First-principles data

crystal, symmetry, theory, theoretical DD-RSH-CAM minimum direct gap minus fundamental gap [eV]
Tl2HgCdInTa3O14, P-1, DD-RSH-CAM with spin-orbit coupling, 0.11
ordered Hf0.5Zr0.5O2, No. 4, DD-RSH-CAM with spin-orbit coupling, 0.17